DFT results

Task: estimate the vdW-DF-cx result for Ir6Cu3MgZn2 [Cmm2].
Answer: density of states N(E) averaged over approximately EF ± 0.4 eV 0.728 states/eV per atom

Q: What does r²SCAN+rVV10 give for fluorite-type NiSi2?
A: The density of states N(E) averaged over approximately EF ± 0.4 eV is 0.269 states/eV per atom.

Q: What does r²SCAN+SOC give for MoW2TaSi8 [Cmmm, no. 65]?
A: The density of states N(E) averaged over approximately EF ± 0.4 eV is 0.192 states/eV per atom.

Q: What does PBEsol+SOC give for NdCd3 [Fm-3m, no. 225] (remark: not the ground state)?
A: The density of states N(E) averaged over approximately EF ± 0.4 eV is 1.646 states/eV per atom, the maximum site-projected spin moment is 3.101 μ_B and the maximum on-site orbital magnetic moment (absolute value) is 2.465 μ_B.